First-principles data

Ta2NbFe8Ga (P3m1), neutral Fe vacancy (site 4 of 4), 36-atom cell, from the pure elements by DFT (PBEsol) (remark: doubtful: the cells may be in different spin or electronic states, so their differences needn't come from the stated change) => E_form 1.5 eV
Ga5Cu (I4/mcm), neutral native Cu interstitial, in the copper-rich limit, using a cell of 24 atoms by DFT (LDA) => E_form 0.6 eV